Simulation summary

Crystal & Symmetry & Case & Method & Result \\
\hline
WMoN & Pmmn, no. 59 & - & LDA & D(E) averaged from about 0.4 eV below to about 0.4 eV above EF 0.357 states/eV per atom; Mo2N–W2N mixing energy (Pmmn endmembers as reference) 13.56 meV per atom; ω_max(Γ) of the simulation cell 602.7 cm⁻¹ \\
SrMg6Ga2 & P4/mmm & - & HSE06 & D(E) averaged from about 0.4 eV below to about 0.4 eV above EF 0.320 states/eV per atom \\
Cd2TlMn3Ti6 & Cmmm, no. 65 & - & r²SCAN & D(E) averaged from about 0.4 eV below to about 0.4 eV above EF 0.646 states/eV per atom \\
TaSrO2 & C2/m, no. 12 & - & GGA-PBEsol & D(E) averaged from about 0.4 eV below to about 0.4 eV above EF 0.492 states/eV per atom; ω_max(Γ) of the simulation cell 430.3 cm⁻¹ \\
FePO & P2_1/c, no. 14 & - & AM05+SOC & D(E) averaged from about 0.4 eV below to about 0.4 eV above EF 0.799 states/eV per atom; maximum local spin moment 1.060 μB; maximum on-site orbital magnetic moment (absolute value) 0.047 μB \\
Ag4Br2I5Cl & Cm, no. 8 & - & r²SCAN+D3(BJ) & D(E) averaged from about 0.4 eV below to about 0.4 eV above EF 0.499 states/eV per atom; ω_max(Γ) of the simulation cell 224.1 cm⁻¹; Ag2BrCl3–Ag2BrI3 mixing energy (Pm endmembers as reference) -5.893 meV per atom \\
InNbTi2 & Cmmm, no. 65 & - & HISS & D(E) averaged from about 0.4 eV below to about 0.4 eV above EF 0.680 states/eV per atom \\
Al8NiCo3 & Pm-3m, no. 221 & - & r²SCAN & D(E) averaged from about 0.4 eV below to about 0.4 eV above EF 0.558 states/eV per atom; ω_max(Γ) of the simulation cell 341.0 cm⁻¹; CoAl2–NiAl2 mixing energy (Fm-3m endmembers as reference) -0.006 meV per atom \\
AgCu3Mg4Ba4 & I4mm, no. 107 & - & rVV10 & D(E) averaged from about 0.4 eV below to about 0.4 eV above EF 0.744 states/eV per atom \\
BiNb5 & Cmmm, no. 65 & - & LDA & D(E) averaged from about 0.4 eV below to about 0.4 eV above EF 0.853 states/eV per atom \\
Bi5Al2Ga3 & C2, no. 5 & - & r²SCAN+D4 & D(E) averaged from about 0.4 eV below to about 0.4 eV above EF 0.048 states/eV per atom \\
Ta4Ti4SiGe3 & Amm2, no. 38 & on the lattice of Zr4Ta4SiGe3 & LDA & D(E) averaged from about 0.4 eV below to about 0.4 eV above EF 0.695 states/eV per atom \\
Mo3TiS6Te2 & P3m1, no. 156 & +3% biaxial strain in the (0001) plane & rVV10 & D(E) averaged from about 0.4 eV below to about 0.4 eV above EF 0.282 states/eV per atom; total energy per atom referenced to zero strain 22.25 meV per atom; half-trace of the in-plane stress tensor (compression negative) 5.445 GPa \\
Mn3V6Ti2Hf & Immm, no. 71 & -1.2% biaxial strain in the (001) plane & HISS & D(E) averaged from about 0.4 eV below to about 0.4 eV above EF 0.587 states/eV per atom; total energy per atom referenced to zero strain 5.175 meV per atom; half-trace of the in-plane stress tensor (compression negative) -5.329 GPa \\
VZn2Ga & C2/m & - & HSE06 & D(E) averaged from about 0.4 eV below to about 0.4 eV above EF 0.238 states/eV per atom \\
Au3AgSr4P2Sb2 & Imm2, no. 44 & - & HSE06 & D(E) averaged from about 0.4 eV below to about 0.4 eV above EF 0.066 states/eV per atom; Sr2Ag2PSb–Sr2Au2PSb mixing energy (P-6m2 endmembers as reference) 6.697 meV per atom \\